[WC] BaSrAl₂Ga₂O₈ (No. 147), (0001) plane strained biaxially by +1%: volume = 14 Å³ per atom
[MACE-MPA-0 (machine-learned potential)] RbK₂Cu₃P₂ (No. 166): volume = 25 Å³ per atom
[WC] Nb₅Pt (No. 65): volume = 17 Å³ per atom
[hybrid DFT (HSE06)] Au2Cu3 (I4/mmm), at 3 GPa: volume = 14 Å³ per atom